| Compound | Case | Functional | Remark | √(C_33^D/ρ) [km s⁻¹] |
|---|---|---|---|---|
| Sr and Si co-doped wurtzite GaN (25% and 25% of cation sites, respectively) | σ = 0, single SQS configuration, Ga24Sr12Si12N48 | PBEsol | not checked against measurements | 6.92 |
| wurtzite-type Zn0.67Mg0.33O containing Si at 2.08% of cation sites and charge-balancing cation vacancies at 2.08% of cation sites | σ = 0, single SQS configuration, Zn30Mg16SiO48 | r2SCAN+rVV10 | not checked against measurements | 6.70 |
| Ca and Hf co-doped wurtzite Al0.67Sc0.33N (4.17% and 4.17% of cation sites, respectively) | σ = 0, single SQS configuration, Al28Sc16Hf2Ca2N48 | r2SCAN | - | 8.11 |
| wurtzite Al0.67Sc0.33N with Hf on 8.33% of the cation sites and C on 8.33% of the anion sites | stress-free, one quasi-random Al28Sc16Hf4C4N44 cell | PBEsol | - | 7.38 |